r²SCAN predicts that LaMn$_{10}$Si$_2$ in C2 has an electronic density of states at the Fermi level N(E$_F$) of 0.75 per eV per atom.
r²SCAN predicts that Ca$_2$Ag$_3$Zn$_4$In in P$\bar{4}$m2 has an absolute value of eQV_zz/h at the indium nucleus of 120 MHz and a maximum indium nuclear quadrupole resonance (NQR) frequency of 20.1 MHz.
r²SCAN gives Ga2Al2Sn in P4/mbm a main component V$_{zz}$ of the EFG tensor at Ga of -3.02 ×10²¹ V/m², an EFG asymmetry parameter η at the Ga site of 0.82, an absolute value of eQV_zz/h at the gallium nucleus of 12.5 MHz, a maximum gallium nuclear quadrupole resonance (NQR) frequency of 6.91 MHz, a main component V$_{zz}$ of the EFG tensor at Al of 0.90 ×10²¹ V/m² and an EFG asymmetry parameter η at the Al site of 0.50.
r²SCAN+rVV10 predicts that K$_2$TcI$_2$Br$_4$ in C2/m has an average Bader volume per K atom of 22.8 Å3, an average Bader volume per Tc atom of 14.5 Å3, an average Bader volume per I atom of 45.5 Å3 and an average Bader volume per Br atom of 37.0 Å3.